With r2SCAN, with independent particles, we obtain for Ta3Si2N6 (P6_3/mmc, No. 194) a thin-film extinction coefficient (k) at λ = 248 nm of 1.28 and a real part of the film's complex refractive index at 248 nm of 2.74.
With r2SCAN with the gap of HSE06, with independent particles, we obtain for LiBa2GaP2H2 (P-4m2) a thin-film extinction coefficient (k) at λ = 248 nm of 1.95 and a real part of the film's complex refractive index at 248 nm of 2.46.
Calculations on 6H-BaRuO3 (P6_3/mmc, No. 194) with r2SCAN, with independent particles yield a thin-film extinction coefficient (k) at λ = 248 nm of 0.90 and a real part of the film's complex refractive index at 248 nm of 2.14.
Calculations on Cu2Pd3O8 (C2/m, No. 12) with r2SCAN+U with the gap of HSE06, with independent particles yield a thin-film extinction coefficient (k) at λ = 248 nm of 2.11 and a real part of the film's complex refractive index at 248 nm of 2.87.
With r2SCAN with the gap of HSE06, with independent particles, we obtain for KBaPb2Hf2TiTaS12 (P-1, No. 2) a thin-film extinction coefficient (k) at λ = 248 nm of 1.54 and a real part of the film's complex refractive index at 248 nm of 2.75.
Calculations on tetragonal PbTiO3 with r2SCAN+U with the gap of HSE06, with independent particles yield a thin-film extinction coefficient (k) at λ = 248 nm of 0.88 and a real part of the film's complex refractive index at 248 nm of 3.20.
With r2SCAN with the gap of HSE06, with independent particles, we obtain for pyrochlore Y2Ti2O7 (Fd-3m) a thin-film extinction coefficient (k) at λ = 248 nm of 0.64 and a real part of the film's complex refractive index at 248 nm of 3.09.
With r2SCAN, with independent particles, we obtain for Sr2ZnReO6 (I4/m) a thin-film extinction coefficient (k) at λ = 248 nm of 1.09 and a real part of the film's complex refractive index at 248 nm of 1.68.
Calculations on Ge5AsTe4 (I4/mmm, No. 139) with r2SCAN+rVV10, with independent particles yield a thin-film extinction coefficient (k) at λ = 248 nm of 2.03 and a real part of the film's complex refractive index at 248 nm of 0.50.
Calculations on Bi3Pt3O11 (Pn-3, No. 201) with r2SCAN, with independent particles yield a thin-film extinction coefficient (k) at λ = 248 nm of 1.62 and a real part of the film's complex refractive index at 248 nm of 3.19.
With r2SCAN with the gap of HSE06, with independent particles, we obtain for Bi4Ti3O12 (Aea2, No. 41) a thin-film extinction coefficient (k) at λ = 248 nm of 0.51 and a real part of the film's complex refractive index at 248 nm of 3.34.
Calculations on W5Pd4Se (P4/mmm, No. 123) with r2SCAN, with independent particles yield a thin-film extinction coefficient (k) at λ = 248 nm of 2.61 and a real part of the film's complex refractive index at 248 nm of 2.25.
Calculations on Ba2NbO4 (I4/mmm) with r2SCAN, with independent particles yield a thin-film extinction coefficient (k) at λ = 248 nm of 0.71 and a real part of the film's complex refractive index at 248 nm of 2.41.
With r2SCAN with the gap of HSE06, with independent particles, we obtain for LiBa3GaP2H2S (Pmm2, No. 25) a thin-film extinction coefficient (k) at λ = 248 nm of 1.64 and a real part of the film's complex refractive index at 248 nm of 2.55.
Calculations on Cs8Mg3Zn9Te16 (P2, No. 3) with r2SCAN with the gap of HSE06, with independent particles yield a thin-film extinction coefficient (k) at λ = 248 nm of 1.63 and a real part of the film's complex refractive index at 248 nm of 2.84.
With r2SCAN+D4, with independent particles, we obtain for Ta2Nb2C3S2 (R3m, No. 160) a thin-film extinction coefficient (k) at λ = 248 nm of 2.12 and a real part of the film's complex refractive index at 248 nm of 2.66.
With r2SCAN with the gap of HSE06, with independent particles, we obtain for Ba2BiAlTe3Se2 (P2_1/c, No. 14) a thin-film extinction coefficient (k) at λ = 248 nm of 1.74 and a real part of the film's complex refractive index at 248 nm of 2.80.
Calculations on Sn3GeO4 (P4mm) with r2SCAN with the gap of HSE06, with independent particles yield a thin-film extinction coefficient (k) at λ = 248 nm of 1.73 and a real part of the film's complex refractive index at 248 nm of 2.51.
Calculations on LiZr3TaN6 (C2, No. 5) with r2SCAN with the gap of HSE06, with independent particles yield a thin-film extinction coefficient (k) at λ = 248 nm of 1.66 and a real part of the film's complex refractive index at 248 nm of 2.78.
Calculations on Al3B5 (R-3m, No. 166) with r2SCAN, with independent particles yield a thin-film extinction coefficient (k) at λ = 248 nm of 1.63 and a real part of the film's complex refractive index at 248 nm of 2.12.
With r2SCAN+D4 with the gap of HSE06, with independent particles, we obtain for Ga4HfSe6 (R-3m, No. 166) a thin-film extinction coefficient (k) at λ = 248 nm of 1.63 and a real part of the film's complex refractive index at 248 nm of 3.63.
With r2SCAN with the gap of HSE06, with independent particles, we obtain for Ga4OSe5 (P3m1, No. 156) a thin-film extinction coefficient (k) at λ = 248 nm of 1.51 and a real part of the film's complex refractive index at 248 nm of 2.81.
Calculations on Sr2MgMoO6 (I4/m, No. 87) with r2SCAN+U with the gap of HSE06, with independent particles yield a thin-film extinction coefficient (k) at λ = 248 nm of 1.55 and a real part of the film's complex refractive index at 248 nm of 2.25.
With r2SCAN+U with the gap of HSE06, with independent particles, we obtain for Li2ZrMoO6 (R3) a thin-film extinction coefficient (k) at λ = 248 nm of 1.54 and a real part of the film's complex refractive index at 248 nm of 3.01.